Computed values

DFT (LDA) run on antipolar orthorhombic Pbca ZrO2 with a titanium cation fraction of 12.5%, in-plane lattice fixed to the polar phase's (111) plane at +2% biaxial strain, most stable orientation of this phase, one Zr28Ti4O64 special quasirandom structure (remark: not checked against measurements) finished: shortest axis of the pseudocubic unit cell = 4.990 Å, median of the three pseudocubic lattice parameters = 5.033 Å, longest pseudocubic lattice constant = 5.222 Å
r²SCAN+rVV10 run on monoclinic (P21/c) Hf0.75Zr0.25O2 with Ge on 6.25% of the cation sites, stress-free, one quasi-random Hf23Zr7Ge2O64 cell (remark: not checked against measurements) finished: shortest axis of the pseudocubic unit cell = 5.095 Å, median of the three pseudocubic lattice parameters = 5.126 Å, longest pseudocubic lattice constant = 5.317 Å
DFT-r2SCAN run on Ca-W co-doped Pbcn HfO2 (3.12 cat.% Ca, 3.12 cat.% W), σ = 0, single SQS configuration, Hf30CaWO64 (remark: not checked against measurements) finished: shortest axis of the pseudocubic unit cell = 4.906 Å, median of the three pseudocubic lattice parameters = 5.229 Å, longest pseudocubic lattice constant = 5.750 Å
DFT-PBEsol run on Hf0.5Zr0.5O2 with the monoclinic P21/c structure, Ba acceptors on 6.25% of the cation sublattice, O-site vacancies (3.12%) providing charge compensation, in-plane lattice fixed to the polar phase's (111) plane at 0% biaxial strain, most stable orientation of this phase, one Hf15Zr15Ba2O62 special quasirandom structure (remark: not checked against measurements) finished: shortest axis of the pseudocubic unit cell = 5.132 Å, median of the three pseudocubic lattice parameters = 5.164 Å, longest pseudocubic lattice constant = 5.435 Å
DFT (LDA) run on Pca2₁ ZrO2 with 12.5% Ce on the cation sites, in-plane lattice fixed to the polar phase's (001) plane at 0% biaxial strain, most stable orientation of this phase, one Zr28Ce4O64 special quasirandom structure (remark: not checked against measurements) finished: shortest axis of the pseudocubic unit cell = 5.068 Å, median of the three pseudocubic lattice parameters = 5.092 Å, longest pseudocubic lattice constant = 5.243 Å
DFT-PBEsol run on antipolar Pbca phase of HfO2 with Sc substituted on 6.25% of the cation sites and 1.56% of the O sites vacant for charge compensation, in-plane lattice fixed to the polar phase's (111) plane at -1% biaxial strain, most stable orientation of this phase, one Hf30Sc2O63 special quasirandom structure (remark: not checked against measurements) finished: shortest axis of the pseudocubic unit cell = 4.982 Å, median of the three pseudocubic lattice parameters = 5.037 Å, longest pseudocubic lattice constant = 5.203 Å
DFT-PBEsol run on antipolar orthorhombic (Pbca) Hf0.5Zr0.5O2 co-doped with 3.12 cat.% Ge and 3.12 cat.% Ti, σ = 0, single SQS configuration, Hf15Zr15GeTiO64 (remark: not checked against measurements) finished: shortest axis of the pseudocubic unit cell = 4.993 Å, median of the three pseudocubic lattice parameters = 5.045 Å, longest pseudocubic lattice constant = 5.210 Å
DFT-r2SCAN run on Hf0.25Zr0.75O2 with the monoclinic P21/c structure, Gd acceptors on 6.25% of the cation sublattice, O-site vacancies (1.56%) providing charge compensation, σ = 0, single SQS configuration, Zr23Hf7Gd2O63 (remark: not checked against measurements) finished: shortest axis of the pseudocubic unit cell = 5.184 Å, median of the three pseudocubic lattice parameters = 5.224 Å, longest pseudocubic lattice constant = 5.353 Å
DFT (LDA) run on antipolar Pbca phase of Hf0.5Zr0.5O2 with La substituted on 12.5% of the cation sites and 3.12% of the O sites vacant for charge compensation, in-plane lattice fixed to the polar phase's (111) plane at +2% biaxial strain, most stable orientation of this phase, one Hf14Zr14La4O62 special quasirandom structure (remark: not checked against measurements) finished: shortest axis of the pseudocubic unit cell = 5.090 Å, median of the three pseudocubic lattice parameters = 5.140 Å, longest pseudocubic lattice constant = 5.245 Å
DFT (LDA) run on polar o-Hf0.5Zr0.5O2 with 3.12% of the cations replaced by Ba and 1.56% of the O sites left vacant as compensation, in-plane lattice fixed to the polar phase's (111) plane at -1% biaxial strain, most stable orientation of this phase, one Zr16Hf15BaO63 special quasirandom structure (remark: not checked against measurements) finished: shortest axis of the pseudocubic unit cell = 4.983 Å, median of the three pseudocubic lattice parameters = 5.018 Å, longest pseudocubic lattice constant = 5.194 Å
r²SCAN+rVV10 run on P21/c ZrO2 co-doped with 6.25% La and 6.25% Sc on the cation sublattice, charge-compensated by vacancies on 3.12% of O sites, σ = 0, single SQS configuration, Zr28La2Sc2O62 (remark: not checked against measurements) finished: shortest axis of the pseudocubic unit cell = 5.160 Å, median of the three pseudocubic lattice parameters = 5.235 Å, longest pseudocubic lattice constant = 5.300 Å
DFT-PBEsol run on centrosymmetric tetragonal P42/nmc ZrO2 with S on 1.56% of the anion positions, fully relaxed Zr32O63S supercell (remark: not checked against measurements) finished: shortest axis of the pseudocubic unit cell = 5.101 Å, median of the three pseudocubic lattice parameters = 5.105 Å, longest pseudocubic lattice constant = 5.225 Å
DFT-r2SCAN run on polar orthorhombic (Pca21) ZrO2 with Ga on 12.5% of the cation sites and compensating vacancies on 3.12% of the O sites, clamped to the polar phase's (111) plane at 0% biaxial strain, in its own lowest orientation, one quasi-random Zr28Ga4O62 cell (remark: not checked against measurements; the best-oriented polar phase is strongly distorted) finished: shortest axis of the pseudocubic unit cell = 5.045 Å, median of the three pseudocubic lattice parameters = 5.104 Å, longest pseudocubic lattice constant = 5.283 Å
DFT-r2SCAN run on monoclinic (P21/c) Hf0.25Zr0.75O2 with Ca on 6.25% of the cation sites and compensating vacancies on 3.12% of the O sites, stress-free, one quasi-random Zr23Hf7Ca2O62 cell (remark: not checked against measurements) finished: shortest axis of the pseudocubic unit cell = 5.157 Å, median of the three pseudocubic lattice parameters = 5.233 Å, longest pseudocubic lattice constant = 5.330 Å
DFT (LDA) run on polar o-Hf0.5Zr0.5O2 with 12.5% of the cations replaced by Sc and 3.12% of the O sites left vacant as compensation, in-plane lattice fixed to the polar phase's (001) plane at -2% biaxial strain, most stable orientation of this phase, one Hf14Zr14Sc4O62 special quasirandom structure (remark: not checked against measurements) finished: shortest axis of the pseudocubic unit cell = 4.906 Å, median of the three pseudocubic lattice parameters = 5.039 Å, longest pseudocubic lattice constant = 5.200 Å
r²SCAN+rVV10 run on antipolar orthorhombic (Pbca) Hf0.5Zr0.5O2 with Sn on 6.25% of the cation sites, clamped to the polar phase's (111) plane at -2% biaxial strain, in its own lowest orientation, one quasi-random Hf15Zr15Sn2O64 cell (remark: not checked against measurements) finished: shortest axis of the pseudocubic unit cell = 4.980 Å, median of the three pseudocubic lattice parameters = 5.030 Å, longest pseudocubic lattice constant = 5.202 Å